Calculated properties

compound; space group; system; method; remark; result
SrHOCl; P63mc; tellurium on the chlorine site, on 1 of 8 sublattice sites; MGGAC; -; "net μ_spin per cell 1.004 μB; largest local spin magnetic moment μ_spin 0.458 μB"
epsilon-indium monoselenide; -; chromium on the selenium site (site 1 of 2), on 1 of 16 sublattice sites; optB88-vdW+U; -; "net μ_spin per cell 3.998 μB; largest local spin magnetic moment μ_spin 4.275 μB"
MoK2O3S; P-1; phosphorus on the sulfur site, on 1 of 4 sublattice sites; AM05; -; "net μ_spin per cell 1 μB; largest local spin magnetic moment μ_spin 0.649 μB"
ZnMg3Ge2O8; R-3m; indium on the germanium site, on 1 of 4 sublattice sites; PBEsol; -; "net μ_spin per cell 0.998 μB; largest local spin magnetic moment μ_spin 0.166 μB"
high-pressure clinoenstatite (MgSiO3); C2/c; Bi substituting for Si, 1 in 8; LAK; -; "net μ_spin per cell 1 μB; largest local spin magnetic moment μ_spin 0.230 μB"
L12 SnPd3; Pm-3m; rhenium on the palladium site, on 1 of 24 sublattice sites; MS-PBEl; doubtful: the moment doesn't fit the electron count, so bands are partly filled on this k-mesh; "net μ_spin per cell 2.693 μB; largest local spin magnetic moment μ_spin 1.423 μB"
AlSeO4F; P-1; neutral missing fluorine atom, 28 atoms/cell; HSE06; -; net μ_spin per cell 1 μB
tetragonal spinel GeCu2O4; -; chlorine on the oxygen site, on 1 of 16 sublattice sites; PBEsol; doubtful: it relaxed to a cell whose proportions differ from the given one's by over 8%; "net μ_spin per cell 0.059 μB; largest local spin magnetic moment μ_spin 0.516 μB"
AlGa2AsSb2; P2; tin on the antimony site (site 3 of 3), on 1 of 8 sublattice sites; mBEEF; doubtful; "net μ_spin per cell 0.290 μB; largest local spin magnetic moment μ_spin 0.067 μB"
CsGeO6I; P312; neutral Li interstitial, 27-atom cell; AM05; -; "net μ_spin per cell 0.927 μB; largest local spin magnetic moment μ_spin 0.133 μB"
Al6PAs5; C222; neutral missing aluminum atom (next to 4 As), 48 atoms/cell; PBEsol+SOC; doubtful: the moment doesn't fit the electron count, so bands are partly filled on this k-mesh; "net μ_spin per cell 2.637 μB; largest local spin magnetic moment μ_spin 0.232 μB; largest orbital moment magnitude on any atom 0.002 μB"
K2TiWN4; I-4; neutral Ti-on-W antisite, 40-atom cell; PBEsol; doubtful: the moment doesn't fit the electron count, so bands are partly filled on this k-mesh; "net μ_spin per cell 1.852 μB; largest local spin magnetic moment μ_spin 0.211 μB"
GaSc3N4; C2/m; neutral missing gallium atom, 32 atoms/cell; r2SCAN; doubtful: the moment doesn't fit the electron count, so bands are partly filled on this k-mesh; "net μ_spin per cell 1.419 μB; largest local spin magnetic moment μ_spin 0.203 μB"
PdPbCs2Cl6; Fm-3m; copper on the palladium site, on 1 of 4 sublattice sites; r2SCAN; doubtful: the cells may be in different spin or electronic states, so their differences needn't come from the stated change; net μ_spin per cell 5.912 μB
Mg3Cd4S6Se; Cm; Au substituting for Cd (site 1 of 4), 1 in 8; r2SCAN; -; "net μ_spin per cell 1 μB; largest local spin magnetic moment μ_spin 0.276 μB"
In2AsSb; Pmc21; neutral missing antimony atom, 32 atoms/cell; PBEsol; doubtful: the moment doesn't fit the electron count, so bands are partly filled on this k-mesh; "net μ_spin per cell 0.743 μB; largest local spin magnetic moment μ_spin 0.101 μB"
magnesium peroxide; Pa-3; cobalt on the magnesium site, on 1 of 16 sublattice sites; HLE17; -; "net μ_spin per cell 3.02 μB; largest local spin magnetic moment μ_spin 2.609 μB"
21R-silicon carbide; R3m; magnesium on the silicon site (site 3 of 7), dopant: Mg, 3.57%; r2SCAN; -; "net μ_spin per cell 2 μB; largest local spin magnetic moment μ_spin 0.352 μB"
MoSc2MgO6; R3; bismuth on the magnesium site, on 1 of 4 sublattice sites; PBEsol; -; "net μ_spin per cell 9 μB; largest local spin magnetic moment μ_spin 1.429 μB"
α-Si3N4; P31c; Mg substituting for Si (site 1 of 2), 1 in 12; PBEsol; doubtful: the moment doesn't fit the electron count, so bands are partly filled on this k-mesh; "net μ_spin per cell 1.5 μB; largest local spin magnetic moment μ_spin 0.293 μB"
Al3GaN3P; Amm2; neutral missing phosphorus atom, 64 atoms/cell; LDA; doubtful: the moment doesn't fit the electron count, so bands are partly filled on this k-mesh; "net μ_spin per cell 0.753 μB; largest local spin magnetic moment μ_spin 0.108 μB"
LiNbO2; P63/mmc; Co substituting for Li, 1 in 8; PBEsol; -; "net μ_spin per cell 2 μB; largest local spin magnetic moment μ_spin 1.857 μB"
Al3InTe4; P63mc; arsenic on the tellurium site (site 1 of 4), on 1 of 24 sublattice sites; HSE06+D3(BJ); doubtful; "net μ_spin per cell 0.500 μB; largest local spin magnetic moment μ_spin 0.113 μB"
TiMgLi2O4; I-4m2; neutral lithium interstitial, 40 atoms/cell; B3LYP; doubtful; "net μ_spin per cell 0.500 μB; largest local spin magnetic moment μ_spin 0.300 μB"